Simulation summary

Mo$_2$Re$_2$FeCoGa$_2$ (P-4m2, tetragonal)
functional: BEEF-vdW
density of states within about 0.2 eV of the Fermi level: 0.596 states/eV per atom
spin polarisation near the Fermi level: 24.53 %
largest spin moment on one atom: 0.858 μB

Mn$_4$Al$_4$Si$_3$Ge (I4mm, tetragonal), ferromagnetic order
functional: DFT-PBEsol
density of states within about 0.4 eV of the Fermi level: 0.532 states/eV per atom
spin polarisation near the Fermi level: -43.21 %
largest spin moment on one atom: 1.574 μB